the gas-phase abstraction VCl4 + SiH3 → VCl3 + SiH3Cl
functional: collision theory for hard spheres 5 Å across
remark: not checked against measurements; no saddle was found, and the real rate may be far lower
log10 of an upper bound on the rate constant in cm³ molecule⁻¹ s⁻¹ (100 °C, high-pressure limit): -9.4
log10 of an upper bound on the rate constant in cm³ molecule⁻¹ s⁻¹ (200 °C, high-pressure limit): -9.3
log10 of an upper bound on the rate constant in cm³ molecule⁻¹ s⁻¹ (300 °C, high-pressure limit): -9.3
log10 of an upper bound on the rate constant in cm³ molecule⁻¹ s⁻¹ (400 °C, high-pressure limit): -9.2

gaseous IrCl2Br⁺, cation of: bromodichloroiridium
functional: ωB97M-V//ωB97X-D3(BJ)
remark: a ground state's spin is unsure
ground-state spin multiplicity: 4

Ni in place of one Si atom 2.5 Å below the Ni/Si-terminated NiSi(111) surface, lattice parameters b < a < c
functional: r2SCAN+rVV10 on rescaled rev-vdW-DF2 geometries
remark: the same calculation in rev-vdW-DF2 missed its lab check on pure metals; a whole plane shifted sideways, so it may depend on the slab's size; metastable, as a structure with a displaced host atom lies lower
substitution energy (Ni taken from ferromagnetic solid Ni, Si returned to solid Si): 1.49 eV
segregation energy (from the like site 4.9 Å deep, negative if this site is favored): -0.09 eV

Zn and Si co-doped wurtzite Al0.67Sc0.33N (4.17% and 4.17% of cation sites, respectively), zero pressure, one Al28Sc16Si2Zn2N48 SQS
functional: r2SCAN+rVV10
remark: this method missed its lab check
electromechanical coupling kt²: 20.1 %

CH3C(O)CHCHCHC* + O* → CH3C(O)CHCCHC* + OH* on Ru(0001)
functional: r2SCAN+rVV10//rev-vdW-DF2
remark: the same calculation in rev-vdW-DF2 missed its lab check
activation barrier from the separately adsorbed reactants: 1.64 eV

rutile titania, point defect V(Ti), q = -4
functional: DFT (r2SCAN)
Bader charge of O (mean over 6 atoms 2.1 Å from the defect's centre): -1.02 e
Bader charge of Ti (mean over 2 atoms 2.8 Å from the defect's centre): 2.30 e
Bader charge of Ti (mean over 8 atoms 3.5 Å from the defect's centre): 2.29 e

WNiP [P-62m], r2SCAN-optimized geometry
functional: PBEsol + Boltzmann transport with a constant mean free path
remark: the same calculation in r2SCAN missed its lab check
apparent carrier density from the size of the mean Hall coefficient at 295 K: 1.31 ×10²² cm⁻³
Hall mobility at 295 K per nm of mean free path: 3.07 cm²/(V s)

yuanjiangite (AuSn), r2SCAN-optimized geometry
functional: LAK + Boltzmann transport with a constant mean free path
remark: the same calculation in r2SCAN missed its lab check
apparent carrier density from the size of the mean Hall coefficient at 295 K: 4.00 ×10²² cm⁻³
Hall mobility at 295 K per nm of mean free path: 1.40 cm²/(V s)

surface-hydroxylated m-HfO2(-111) (2.3 OH_t and 2.3 OH_br per nm²), surface O atom (bonded to 3 Hf, and to Hf of the adsorbate; 1.3 Å below the adsorbate-free surface's top heavy atom) beside intact adsorbed HfF4, adsorbed at a surface density of 0.76 × 10¹⁴ per cm²
functional: PBEsol ΔSCF on r2SCAN+rVV10 geometries
remark: its lab check passed, but had no case like this
core-level O 1s binding energy (from the vacuum level of the adsorbate-free surface, calibrated to one measured line): 535.41 eV
core-level O 1s binding-energy shift (relative to the substrate's own line): 0.06 eV

formation of SiH* and H* from adsorbed SiH2 on (010)-oriented ScSi with Sc/Si surface termination (Miller indices for c < a < b)
functional: harmonic transition-state theory on RPBE//rev-vdW-DF2
remark: the program warned about an electronic state; the barrier may be too low, as DFT didn't follow the whole path
log10 of the forward rate constant in s⁻¹ (200 °C): 11.0
log10 of the forward rate constant in s⁻¹ (300 °C): 11.4
log10 of the forward rate constant in s⁻¹ (400 °C): 11.7
log10 of the backward rate constant in s⁻¹ (300 °C, per site at unit coverages): 6.9

amorphous 4:2:3 indium-gallium-zinc oxide, Ga atom (neighbours O at 1.82, 1.83, 1.91 and 1.99 Å; nearest metal Zn at 2.89 Å; 2.32 Å from the defect) at an O vacancy (charge +2; the missing O was bonded to 2 In, 1 Ga and 1 Zn; nearest metals In at 2.0 Å, Zn at 2.3 Å, Ga at 2.3 Å, In at 2.7 Å and In at 3.4 Å)
functional: DFT (r2SCAN)
remark: not checked against measurements; a learned potential made the glass; the structure isn't a minimum in HSE06; without the cell's charged background, about 0.2 eV higher per unit of positive charge; with the core hole its sign may differ
initial-state Ga 1s binding-energy shift (relative to its element's mean in the defect-free film): 0.58 eV
initial-state Ga 1s binding-energy shift (relative to the same atom without the defect): 0.59 eV

bare W(110), reaction [O]* + Mo(CO)6 → [O]Mo(CO)5* + CO at a full inhibitor layer of CF3COOH (bound by CF3COOH → C2OF3* + O* + ½ H2; 3.4 per nm²), 1.48 nm² cell
functional: rev-vdW-DF2//r2SCAN+rVV10
remark: not checked against measurements
reaction energy (from the separated reactants to the adsorbed products): 0.56 eV
reaction energy (from the separated reactants to the separated products): 1.26 eV

ordered Hf0.5Zr0.5O2 [P-1], point defect W(Zr), alloy with ordered site occupancies
functional: DFT (r2SCAN)
remark: this charge state isn't settled
distance from the W atom to its nearest neighbour, O (charge -2): 2.09 Å
displacement of the W atom from the lattice site (charge -2): 0.20 Å

α-cristobalite SiO2(101) with 4.9 single silanols per nm², band of the symmetric C-H stretch of CH3 bonded to O (one mode per cell) at the reacting site after the step O-H* + Hf(MeCp)2Me(OMe) → O-Hf(MeCp)2(OMe)* + CH4, 1.6 nm² cell
functional: r2SCAN+rVV10
remark: not checked against measurements; the product may have lower forms
infrared intensity (per cell, field normal to the surface): 23 km/mol

AlN (aluminum nitride), point defect Ge(Al), ground-state configuration in each charge state
functional: DD-r2SCAN
remark: not checked against measurements
relaxation volume (charge -1, Fermi level at the valence band top): 9.0 Å³
relaxation volume (charge -1, Fermi level at the conduction band bottom): 2.0 Å³
slope of the formation energy with tensile biaxial strain in the (001) plane (charge -1, Fermi level at the valence band top): -155 meV/%
slope of the formation energy with tensile strain under uniaxial stress along [100] (charge -1, Fermi level at the valence band top): -55 meV/%

N occupying the oxygen site in a-InGaZnO4 cooled from the melt at 270 K/ps, O site with Ga–O = 1.84 Å, Zn–O = 2.05, 2.18 Å and In–O = 2.14 Å before defect formation
functional: DFT (r2SCAN)
remark: a learned potential made the glass; not checked against measurements, and a related check on crystals missed; one site in one model
reaction energy of filling the O vacancy (negative if favourable) (from ½N2, charge 0 when empty and -1 when filled, Fermi level at the conduction band minimum): -0.12 eV
reaction energy of filling the O vacancy (negative if favourable) (from ½N2, charge +2 when empty and -1 when filled, Fermi level at the conduction band minimum): -0.85 eV

Cl⁻ + SiCl2⁺ ion-pair channel of gas-phase SiCl3 under electron impact
functional: r2SCAN-D4//ωB97X-D3(BJ)
remark: not checked against measurements
thermochemical threshold energy at 0 K: 8.90 eV

amorphous In-Ga-Zn oxide (In:Ga:Zn = 1:1:2), Ga atom (neighbours O at 1.82, 1.82, 1.87 and 1.88 Å; nearest metal Zn at 3.04 Å; 3.81 Å from the defect) at an O vacancy (charge +1; the missing O was bonded to 1 In, 1 Ga and 2 Zn; nearest metals In at 1.6 Å, Zn at 2.3 Å, Zn at 2.5 Å, Ga at 2.7 Å and Zn at 3.5 Å)
functional: LAK on r2SCAN geometries
remark: not checked against measurements; a learned potential made the glass; the isotropic part lacks core polarization; this form is never the stable one in HSE06
isotropic ⁶⁹Ga hyperfine coupling: -29.0 MHz
principal ⁶⁹Ga hyperfine value (smallest in size): -28.4 MHz
principal ⁶⁹Ga hyperfine value (middle in size): -28.9 MHz
principal ⁶⁹Ga hyperfine value (largest in size): -29.7 MHz

EtCpH adsorbed on Si-terminated IrSi(011) (axes b < a < c), EtCpH: 1-ethylcyclopentadiene
functional: optB88-vdW//rev-vdW-DF2
remark: the same calculation in rev-vdW-DF2 missed its lab check on binding energies
harmonic free energy of adsorption at 10 Pa (200 °C): -0.37 eV
harmonic free energy of adsorption at 10 Pa (300 °C): -0.07 eV
harmonic free energy of adsorption at 10 Pa (400 °C): 0.23 eV

dissociative electron ionisation of an isolated CBr2 molecule giving neutral CBr, Br⁺ and 2 outgoing electrons
functional: ωB97M-V//ωB97X-D3(BJ)
thermochemical threshold energy at 0 K: 14.34 eV

Si(100)-(2×1), with one H on each dimer atom, reaction AsH3 → AsH2* + H* (opening one of the surface's Si-Si bonds), 1.18 nm² cell
functional: HSE06-D3(BJ)//r2SCAN+rVV10
remark: r2SCAN+rVV10 missed its lab check on barriers
activation barrier (from the adsorbed state): 1.70 eV
transition-state energy (relative to the separated reactants): 1.37 eV

DEZn adsorbed on clean Rh(111), coverage 1.01 per nm², reacted: split into ZnC2H5 (on Rh) and C2H5 (on Rh), 1 Zn-C bond opened
functional: r2SCAN+rVV10
remark: this method missed its lab check
reactive adsorption energy from the gas (negative if exothermic): -2.61 eV

benzotriazole adsorbed on bare CoSi2(111), ending in a Si-Co-Si trilayer, coverage 0.91 per nm², intact
functional: r2SCAN+rVV10
shortest bond from adsorbate N to surface Co: 1.87 Å
shortest bond from adsorbate N to surface Si: 1.86 Å
largest change in N-N bond length on adsorption: 0.041 Å
largest change in C-N bond length on adsorption: 0.010 Å

gaseous Si(NEtMe)(OMe)3
functional: PBE0-D3(BJ)
dipole moment: 0.83 D
HOMO energy: -6.37 eV
calculated HOMO-LUMO gap: 6.19 eV
zero-point energy: 631.4 kJ/mol
standard entropy at 298 K: 537 J/(mol K)
harmonic wavenumber of the strongest infrared band: 1144 cm-1